Calculated properties

When gaseous Co(CF3)(CO)4 (name: tetracarbonyl(trifluoromethyl)cobalt) is calculated with G0W0@ωB97X-D3(BJ)//ωB97X-D3(BJ) (remark: not checked against measurements), the ionization energy of occupied level 7, counted from the highest, degenerate levels grouped is 15.7 eV, the ionization energy of occupied level 8, counted from the highest, degenerate levels grouped is 16.1 eV, the ionization energy of occupied level 9, counted from the highest, degenerate levels grouped is 16.2 eV, the ionization energy of occupied level 10, counted from the highest, degenerate levels grouped is 16.6 eV, the ionization energy of occupied level 11, counted from the highest, degenerate levels grouped is 17.3 eV and the ionization energy of occupied level 12, counted from the highest, degenerate levels grouped is 18.6 eV.

We ran B3LYP-D4/C-PCM with no outer waters on aqueous [Sn(NO3)2(H2O)2] (roughly pentagonal pyramidal, singlet, ligand bound by 4 O; ligand, in any protonation state: nitrate) and found that its highest vibrational wavenumber in the harmonic approximation is 3824 cm^-1.